Calculated properties

Formula & Space group & Case & Functional & Mean-field Néel temperature T_N from linear-response theory [K] \\
\hline
chalcopyrite AgFeSe2 & I-42d & transition: Néel & r2SCAN linear response, mean field & 1136 \\